DFT results

Task: estimate the PBEsol on r2SCAN geometries result for an Mo atom inserted into amorphous Ge₂As₃Se₅ (charge +4, Fermi level at mid-gap, mean over cells' lowest sites) (remark: not checked against measurements; a learned potential made the glass; charge or spin leaves the guest in some cells; the guest binds to a flaw of the glass in some cells).
Answer: formation energy in the Mo-rich limit (bulk Mo reference) 3.25 eV and incorporation energy relative to an isolated Mo atom -3.87 eV

Q: What does RPBE on r2SCAN geometries give for Sbᵢ in tetragonal IrO₂ (iridium oxide) (space group No. 136) (remark: not checked against measurements; it pushes an atom of Ir off its site)?
A: The Sb defect formation energy (reference: elemental bulk Sb) is 5.24 eV.

Task: estimate the optB86b-vdW on r2SCAN geometries result for Be_Ru in cubic RuSi (ruthenium monosilicide) (space group No. 221) (remark: not checked against measurements).
Answer: solution energy of Be relative to bulk Be and bulk Ru 2.77 eV

Task: estimate the RPBE on rescaled r2SCAN geometries result for fluorine trapped by the boron vacancy in hexagonal HfB₂ (hafnium diboride) (space group No. 191) (F next to 3 Hf and 4 B, including the vacancy's formation, F taken from F2 gas, removed B referred to the pure element) (remark: not checked against measurements).
Answer: E_sol (no ZPE) 3.21 eV and ZPE-corrected solution energy (ZPE from r2SCAN) 3.27 eV

Task: estimate the r2SCAN result for K_Al in cubic ScAl (space group No. 221) (rich limits set by the pure elements or spontaneous vacancies, ignoring other compounds) (remark: not checked against measurements).
Answer: solution energy of K under Sc-rich conditions, relative to bulk K 3.51 eV and solution energy of K under Al-rich conditions, relative to bulk K 4.49 eV

Task: estimate the PBEsol on r2SCAN geometries result for interstitial Sn in a-SiCN:H with 21 at.% H (charge 0, mean over cells' lowest sites) (remark: not checked against measurements; the glass is a bond-switching model; the guest binds to a flaw of the glass in some cells; the glass settled further in some cells; this method may prefer other sites).
Answer: formation energy in the Sn-rich limit (bulk Sn reference) 1.13 eV and incorporation energy relative to an isolated Sn atom -2.44 eV

Q: What does r2SCAN give for Hf_Au in cubic AuAl₂ (purple plague) (space group No. 225) (remark: not checked against measurements)?
A: The solution energy of Hf relative to bulk Hf and bulk Au is 3.91 eV.

Q: What does optB86b-vdW on r2SCAN geometries give for interstitial Pd in TiC (space group Fm-3m) (remark: not checked against measurements; it pushes an atom of C off its site)?
A: The Pd defect formation energy (reference: elemental bulk Pd) is 6.51 eV.

Q: What does PBEsol on r2SCAN geometries give for Ge_Si in cubic Ni₃Si (trinickel silicide) (space group No. 221) (remark: not checked against measurements)?
A: The solution energy of Ge relative to bulk Ge and bulk Si is 0.78 eV.

Task: estimate the HSE06 on r2SCAN geometries result for an Fe atom inserted into amorphous Si₃N₄ (charge 0, mean over cells' lowest sites) (remark: not checked against measurements; a learned potential made the glass; the guest binds to a flaw of the glass in some cells; charge or spin leaves the guest in some cells; an electronic state is unsure; this method may prefer other sites).
Answer: incorporation energy relative to an isolated Fe atom -2.49 eV

Task: estimate the RPBE on r2SCAN geometries result for Co on Si's site in NbSi2 (space group P6222) (rich limits set by the pure elements or spontaneous vacancies, ignoring other compounds) (remark: not checked against measurements).
Answer: solution energy of Co under Nb-rich conditions, relative to bulk Co 0.54 eV and solution energy of Co under Si-rich conditions, relative to bulk Co 1.33 eV

Q: What does RPBE on r2SCAN geometries give for Ga_Si in orthorhombic RhSi (rhodium silicide) (space group No. 62) (remark: not checked against measurements)?
A: The solution energy of Ga relative to bulk Ga and bulk Si is 0.65 eV.

Task: estimate the HSE06 on r2SCAN geometries result for an Ru atom inserted into amorphous WO₃ (charge +2, Fermi level at mid-gap, mean over cells' lowest sites) (remark: not checked against measurements; a learned potential made the glass; the glass settled further in some cells; this method may prefer other sites).
Answer: incorporation energy relative to an isolated Ru atom -7.14 eV

Q: What does RPBE on r2SCAN geometries give for Ni on Zr's site in ZrSi2 (space group Cmcm) (remark: not checked against measurements)?
A: The solution energy of Ni relative to bulk Ni and bulk Zr is 2.61 eV.

Task: estimate the r2SCAN+rVV10 on rescaled r2SCAN geometries result for sulfur trapped by the nickel vacancy in cubic Ni₃Al (trinickel aluminide) (space group No. 221) (S next to 8 Ni and 4 Al, including the vacancy's formation, S taken from S2 gas, removed Ni referred to the pure element) (remark: not checked against measurements; run without spin, though r2SCAN would give the crystal moments).
Answer: E_sol (no ZPE) -0.48 eV and ZPE-corrected solution energy (ZPE from r2SCAN) -0.47 eV

Q: What does PBEsol on r2SCAN geometries give for Co_Al in cubic RhAl (rhodium aluminide) (space group No. 221) (rich limits set by the pure elements or spontaneous vacancies, ignoring other compounds) (remark: not checked against measurements)?
A: The solution energy of Co under Rh-rich conditions, relative to bulk Co is 0.18 eV and the solution energy of Co under Al-rich conditions, relative to bulk Co is 2.11 eV.

Task: estimate the RPBE on r2SCAN geometries result for In_Ta in cubic TaC (tantalum carbide) (space group No. 225) (rich limits set by the pure elements or spontaneous vacancies, ignoring other compounds) (remark: not checked against measurements).
Answer: solution energy of In under Ta-rich conditions, relative to bulk In 4.30 eV and solution energy of In under C-rich conditions, relative to bulk In 3.88 eV

Task: estimate the RPBE on r2SCAN geometries result for Sb_Si in cubic CoSi₂ (cobalt disilicide) (space group No. 225) (remark: not checked against measurements).
Answer: solution energy of Sb relative to bulk Sb and bulk Si 1.67 eV

Task: estimate the r2SCAN result for an Co atom inserted into amorphous La₂Hf₂O₇ (charge +2, Fermi level at mid-gap, mean over cells' lowest sites) (remark: not checked against measurements; a learned potential made the glass; the glass settled further in some cells).
Answer: formation energy in the Co-rich limit (bulk Co reference) 0.74 eV and incorporation energy relative to an isolated Co atom -3.89 eV

Task: estimate the r2SCAN+rVV10 on rescaled r2SCAN geometries result for helium trapped by the tungsten vacancy in hexagonal WC (tungsten carbide) (space group No. 187) (He next to 6 C and 8 W, including the vacancy's formation, He taken from He gas, removed W referred to the pure element) (remark: not checked against measurements).
Answer: E_sol (no ZPE) 8.04 eV and ZPE-corrected solution energy (ZPE from r2SCAN) 8.15 eV

Task: estimate the PBEsol on r2SCAN geometries result for Hf_Si in orthorhombic TiSi₂ (titanium disilicide) (space group No. 63) (the lowest of the inequivalent sites, rich limits set by the pure elements or spontaneous vacancies, ignoring other compounds) (remark: not checked against measurements).
Answer: solution energy of Hf under Ti-rich conditions, relative to bulk Hf 0.17 eV and solution energy of Hf under Si-rich conditions, relative to bulk Hf 1.18 eV

Q: What does PBEsol on rescaled r2SCAN geometries give for fluorine trapped by the niobium vacancy in tetragonal Nb₄N₃ (space group No. 139) (the lowest of the inequivalent Nb sites, F next to 5 Nb and 12 N, including the vacancy's formation, F taken from HF with release of H2, removed Nb referred to the pure element) (remark: not checked against measurements)?
A: The E_sol (no ZPE) is 2.10 eV and the ZPE-corrected solution energy (ZPE from r2SCAN) is 2.03 eV.

Task: estimate the optB86b-vdW on r2SCAN geometries result for Osᵢ in hexagonal TaSi₂ (tantalum disilicide) (space group No. 180) (remark: not checked against measurements).
Answer: Os defect formation energy (reference: elemental bulk Os) 3.31 eV

Q: What does optB86b-vdW on r2SCAN geometries give for Pt_Nb in hexagonal NbN (niobium nitride) (space group No. 187) (rich limits set by the pure elements or spontaneous vacancies, ignoring other compounds) (remark: not checked against measurements)?
A: The solution energy of Pt under Nb-rich conditions, relative to bulk Pt is 4.56 eV and the solution energy of Pt under N-rich conditions, relative to bulk Pt is 1.89 eV.

Q: What does r2SCAN give for Li_Ta in hexagonal TaN (tantalum nitride) (space group No. 189) (the lowest of the inequivalent sites, rich limits set by the pure elements or spontaneous vacancies, ignoring other compounds) (remark: not checked against measurements; may not be converged with the cell's size)?
A: The solution energy of Li under Ta-rich conditions, relative to bulk Li is 0.64 eV and the solution energy of Li under N-rich conditions, relative to bulk Li is -2.06 eV.

Q: What does optB86b-vdW on r2SCAN geometries give for Os on Al's site in Mo3Al (space group Pm-3n) (rich limits set by the pure elements or spontaneous vacancies, ignoring other compounds) (remark: not checked against measurements)?
A: The solution energy of Os under Mo-rich conditions, relative to bulk Os is 0.59 eV and the solution energy of Os under Al-rich conditions, relative to bulk Os is 1.50 eV.

Task: estimate the r2SCAN result for F trapped at a vacancy of N in Ta4N5 (space group I4/m) (the lowest of the inequivalent N sites, F next to 4 Ta and 12 N, including the vacancy's formation, F taken from HF with release of H2, removed N referred to the pure element) (remark: not checked against measurements).
Answer: E_sol (no ZPE) 2.49 eV and dissolution energy including zero-point vibrational energy 2.42 eV

Task: estimate the PBEsol on r2SCAN geometries result for Rh_Ni in orthorhombic NiSi (nickel monosilicide) (space group No. 62) (rich limits set by the pure elements or spontaneous vacancies, ignoring other compounds) (remark: not checked against measurements).
Answer: solution energy of Rh under Ni-rich conditions, relative to bulk Rh -0.50 eV and solution energy of Rh under Si-rich conditions, relative to bulk Rh -1.68 eV

Q: What does RPBE on r2SCAN geometries give for an Ge atom inserted into amorphous Ta₅₀Si₂₀N₃₀ (relaxed from the largest voids, mean over sites) (remark: not checked against measurements; a learned potential made the glass; the glass settled further at some sites)?
A: The formation energy in the Ge-rich limit (bulk Ge reference) is 0.88 eV.

Task: estimate the RPBE on r2SCAN geometries result for Sn_B in hexagonal TaB₂ (tantalum diboride) (space group No. 191) (remark: not checked against measurements).
Answer: solution energy of Sn relative to bulk Sn and bulk B 9.05 eV

Task: estimate the r2SCAN+rVV10 on r2SCAN geometries result for an Co atom inserted into amorphous ZrSiO₄ (charge +2, Fermi level at mid-gap, mean over cells' lowest sites) (remark: not checked against measurements; a learned potential made the glass).
Answer: formation energy in the Co-rich limit (bulk Co reference) 0.07 eV and incorporation energy relative to an isolated Co atom -4.83 eV

Q: What does PBEsol on r2SCAN geometries give for an extra Ir atom in organosilicate glass (SiCOH) with one methyl group to each Si (charge +2, Fermi level at mid-gap, mean over cells' lowest sites) (remark: not checked against measurements; the glass is a bond-switching model)?
A: The formation energy in the Ir-rich limit (bulk Ir reference) is 8.30 eV and the incorporation energy relative to an isolated Ir atom is -0.07 eV.